| compound | space group | functional | lowest optical phonon frequency at Γ (imaginary shown as negative) [cm^-1] |
|---|---|---|---|
| wurtzite silicon carbide | - | LDA | 264.5 |
| Au3AgSn4 | R3, #146 | PET-OMAD-S (machine-learned potential) | 23.75 |
| HfWTi2O8 | Cmm2, #35 | PET-OMat-S (machine-learned potential) | -234.0 |
| ordered CdSe0.5Te0.5 | R3m, #160 | PBE | 31.45 |
| zinc silicon nitride (ZnSiN2) | R3m, #160 | PBEsol | 164.0 |
| ordered Sc0.2Ga0.4Al0.4N | R3m, #160 | SevenNet-l3i5 (machine-learned potential) | 64.52 |
| Pb2Zn3S4Se | Imm2, #44 | PET-OMat-S (machine-learned potential) | -48.33 |
| ordered In0.75Ga0.25H3 | R-3m, #166 | LDA | 42.95 |